Calculated properties

α-cristobalite SiO2(101) with 4.9 single Si-OH groups per nm², reaction O-ZnCl* + H → O-Zn* + HCl (ligand's removal by a hydrogen atom; following O-H* + ZnCl2 → O-ZnCl* + HCl; the grafted Zn is bonded to one O and one OH of the surface), 1.63 nm² surface cell; rev-vdW-DF2//r²SCAN+rVV10 (remark: not checked against measurements); adsorption energy prior to reaction, negative for binding: -0.04 eV; reaction energy ΔE, separated reactants → separated products: 0.05 eV; reaction energy from separated reactants to adsorbed products, before desorption: -0.49 eV; energy needed to release the adsorbed product into the gas phase: 0.54 eV
Si(100)-(2×1), with one F on each dimer atom, etch step (*Si)2(*SiF)SiF + NF3(g) → (*Si)(*SiF)SiF2 + *Si(NF2) (NF3 breaking the Si-Si back bond), 1.18 nm² cell; rev-vdW-DF2//r²SCAN+rVV10 (remark: not checked against measurements); pre-reaction adsorption energy (negative = favorable): -0.18 eV; energy of reaction from isolated reactants to product at the most favorable site sampled: -2.15 eV
clean GaSb(110) surface, reaction Te(C2H5)2(g) → TeC2H5* + C2H5* (dissociative adsorption; TeC2H5 goes to the Sb atom and C2H5 to the Ga atom) at two bonded surface atoms (bare Ga and bare Sb), 1.58 nm² surface cell; rev-vdW-DF2//r²SCAN+rVV10 (remark: not checked against measurements); adsorption energy prior to reaction, negative for binding: -1.19 eV; E(product) − E(separated reactants): -0.56 eV; reaction energy for the lowest-energy site found, from separated reactants to product: -1.28 eV
Si0.5Ge0.5(100)-(2×1) slab with every dimer atom bonded to a single Cl, etch step Cl(g) → Cl (on the site's own Ge), with none of the surface's bonds parted, though Ge-Ge is stretched to 3.0 Å (the first reaction of Cl• near the Ge-Si dimer bond of (*Ge)2(*SiCl)GeCl), r(Ge–Cl) 2.16 Å, r(Ge–Ge) 2.44 and 2.45 Å, r(Ge–Si) 2.47 Å in the initial state, 1.22 nm² cell; RPBE//r²SCAN+rVV10 (remark: not checked against measurements; one random arrangement of the alloy; without the halogen atom's spin-orbit coupling); pre-reaction adsorption energy, negative for a bound state: -0.09 eV